Simulation summary

With r²SCAN, we obtain for C15 Al2Sc (1 1 0) (Fd-3m, No. 227) a work function of 4.16 eV.
With r²SCAN, we obtain for CeFe2Si2 (0 0 1) (I4/mmm, No. 139) a work function of 2.50 eV.
Calculations on GaNdNi (2 0 1) (Pnma, No. 62) (spin-unpolarized) with r²SCAN yield a work function of 3.40 eV.
Calculations on the (103) surface of Mn3FeAl4 (P4/mmm) with r²SCAN yield a work function of 4.46 eV.
Calculations on Cu2Te3 (1 1 3) (C2/m, No. 12) with optB86b-vdW yield a work function of 4.93 eV.
With RPBE, we obtain for B3Pd16 (1 0 -1) (C2/c, No. 15) a work function of 4.28 eV.
With r²SCAN, we obtain for Hf2NZn (1 5 0) (Cmcm, No. 63) a work function of 3.56 eV.
Calculations on AgCu4Zr (1 1 0) (F-43m, No. 216) with r2SCAN+rVV10 yield a work function of 4.56 eV.
Calculations on the (210) surface of ZrIrAs (Pnma) with r²SCAN yield a work function of 4.11 eV.
Calculations on A15 triniobium aluminide (2 1 1) with r²SCAN yield a work function of 3.91 eV.
Calculations on Ni2Sn (10-12) (P63/mmc, No. 194) (spin-unpolarized) with r²SCAN yield a work function of 4.42 eV.
Calculations on Ba3O9Ru2Zr (11-20) (P63/mmc, No. 194) with r²SCAN yield a work function of 4.60 eV.
With r²SCAN, we obtain for BCoFe (1 3 1) (Fmmm, No. 69) a work function of 4.94 eV.
With RPBE, we obtain for BNi4Pr (11-22) (P6/mmm, No. 191) (spin-unpolarized) a work function of 3.55 eV.
Calculations on the (332) surface of Hf4NiIr (I422) with r²SCAN yield a work function of 4.00 eV.
With r²SCAN, we obtain for Mn3Pd5Sn2 (01-12) (R-3m, No. 166) a work function of 4.15 eV.
Calculations on the (100) surface of Fe8Co (I4/mmm) with r²SCAN yield a work function of 3.72 eV.
With r2SCAN+rVV10, we obtain for Al3O2Sc9 (02-21) (P-3m1, No. 164) a work function of 3.88 eV.
Calculations on AlSiW (0001) (P3212, No. 153) with r²SCAN yield a work function of 4.36 eV.
With r²SCAN, we obtain for As5Sc6Te (1 3 1) (C2/m, No. 12) a work function of 3.85 eV.
With r²SCAN, we obtain for BFeW (1 1 2) (Pnma, No. 62) a work function of 4.72 eV.
Calculations on AlFe3Lu2 (0001) (R-3m, No. 166) with r²SCAN yield a work function of 3.27 eV.
With r²SCAN, we obtain for AgScSn2 (2 1 1) (P4/mmm, No. 123) a work function of 4.01 eV.
With r²SCAN, we obtain for AsGa2Se (2 1 1) (P4/mmm, No. 123) a work function of 4.87 eV.
Calculations on FeNiSb4 (1 1 0) (P2/m, No. 10) with r²SCAN yield a work function of 4.74 eV.
Calculations on Ca2Ge2Sn (2 0 1) (P4/mbm, No. 127) with r²SCAN yield a work function of 3.60 eV.
With r²SCAN, we obtain for CaSiZn (10-13) (P63/mmc, No. 194) a work function of 3.23 eV.
Calculations on CuSn2Zr (1 0 2) (P4/nmm, No. 129) with r²SCAN yield a work function of 4.51 eV.
Calculations on the (1 0 0) face of thorium monoarsenide (ThAs) (Fm-3m, No. 225) with r²SCAN yield a work function of 3.04 eV.
With r²SCAN, we obtain for CHf3Ni (0 1 0) (Cmcm, No. 63) (spin-unpolarized) a work function of 3.89 eV.
Calculations on AsSc3Te (1 0 0) (P21/m, No. 11) with r2SCAN+rVV10 yield a work function of 2.79 eV.
With r²SCAN, we obtain for Heusler GaNi2Ti (3 3 1) (spin-unpolarized) a work function of 3.97 eV.